Within HISS, the (100) facet of Al1 Ge1 Sc1 (space group P4/nmm) (film 11.6 angstroms in thickness) is found to have a density of states within about 0.2 eV of the Fermi energy of 0.434 states/eV per atom.

Ti replacing Nb (TiNb) in C1 Nb1 Ru1 Zr1 (space group P6̄m2) (1/8 substitution) was studied in PBEsol+DMFT, where its maximum long-time d-shell magnetic moment in the paramagnetic phase equals 0.102 Bohr magnetons and its largest instantaneous d-shell magnetic moment equals 1.674 Bohr magnetons.

A (001) film of Ta2Rh2In (about 8 Å thick (on the ordered crystal's own axes)) was studied in PBEsol+SOC, where its density of states within about 0.2 eV of the Fermi energy equals 1.146 states/eV per atom.

Within optPBE-vdW, Sb substituting for Sn in Si2GeSn (space group P-4m2) (1 in 8) is found to have a calculated widest gap in the density of states around EF of 0.235 eV and a calculated electronic gap between occupied and empty levels of 0.000 eV.

Sn1 Ti1 Zr1 (space group P4/nmm) was studied in PBEsol, where its bulk elastic modulus equals 118 GPa.

The (110) facet of Ag3 P1 Te4 (space group Pmn2₁) (film 11.3 angstroms in thickness) was studied in BLYP, where its CBM depth below vacuum equals 3.9 eV.

Within r2SCAN, As2 Ba8 Hg1 P6 Zn3 (space group P1) (remark: doubtful: it includes the strain energy of another functional's geometry) is found to have a formation energy from the elements of -1.1 eV atom⁻¹.

Within LDA, the (110) facet of N2 Na1 Ta1 (space group I4̄2d) (film 3.8 angstroms in thickness) is found to have a valence band maximum below the vacuum level of 4.4 eV.

Within PBEsol, the (100) surface of MnCu4S5 (space group I-4) (8.1 Å film) is found to have a mean nearest-neighbour distance of 2.144 Å, a height difference between the highest and lowest nuclei in the film of 6.684 Å and a closest atom–atom distance of 2.038 Å.

Within PET-OMat-S (machine-learned potential), Bi1 Sb3 Y4 Zr4 (space group Amm2) is found to have a bulk elastic modulus of 78 GPa.

C4 Ta4 Ti3 V1 (space group P3m1) was studied in PBEsol, where its density of states within about 0.4 eV of the Fermi energy equals 0.660 states/eV per atom.

Within HSE06, the (101̄0) facet of Gd1 In1 Pt2 (space group P6₃/mmc) (film 11.8 angstroms in thickness) is found to have a magnetic moment per atom of 1.8 μB per atom.

Within PBEsol, a neutral Bi vacancy defect (VBi) in As1 Bi1 Ca2 (space group P4/mmm) (supercell of 32 atoms) is found to have a density of states within about 0.4 eV of the Fermi energy of 0.432 states/eV per atom.

Ga2 Ge1 Se1 (space group I4̄2d) was studied in mBEEF, where its electron effective mass equals 0.05 m₀.

Within r2SCAN, B1 Hf4 N2 (space group Cmcm) is found to have a unit cell dimension a of 3.273 Å, a cell parameter along the b axis of 10.56 Å and a unit-cell parameter c of 11.02 Å.

Co1 Pd3 (space group P6₃/mmc) was studied in PBEsol, where its cell volume per atom equals 14 Å3/atom.

Zn4S3Se (space group Cm) was studied in N12, where its E_onset (α = 10 μm⁻¹) equals 3.583 eV, its reflectance (589 nm) equals 20.89 %, its RI at 589 nm equals 2.683, its imaginary refractive index (589 nm) equals 0.035, its RI at 193 nm equals 2.432 and its imaginary refractive index (193 nm) equals 2.549.

Within MGGAC, a slab model of the (001) surface of Pt2 Rh1 (roughly 12 angstroms thick) is found to have a calculated E_gap of 0.0 eV.

Within HSE06, the (101̄0) facet of Ir1 Na1 S2 (space group P3̄m1) (film 6.3 angstroms in thickness) is found to have a CBM depth below vacuum of 4.4 eV.

Within MACE-MPA-0 (machine-learned potential), Au2 Br4 K1 Rb5 (space group C2/m) is found to have a bulk elastic modulus of 13 GPa.

Within LDA, Co2 Cu1 Ti3 (space group P3̄m1) is found to have a density of states within about 0.2 eV of the Fermi energy of 1.206 states/eV per atom and a maximum local spin moment of 0.000 Bohr magnetons.

Ba2MnB2O6 (space group C2/m) was studied in PBEsol (remark: not the ground state), where its formation energy from the elements equals -2.5 eV atom⁻¹.

O replacing N (ON) (next to 4 Hf and 2 Zr) in Hf1 N5 Ti1 Zr3 (space group I4mm) (1/25 substitution) was studied in r²SCAN+D3(BJ), where its density of states within about 0.4 eV of the Fermi energy equals 0.358 states/eV per atom.

Within HISS+SOC, the (110) surface of Ba4P2O (space group Cmce) (6.5 Å film) is found to have a CBM depth below vacuum of 1.4 eV.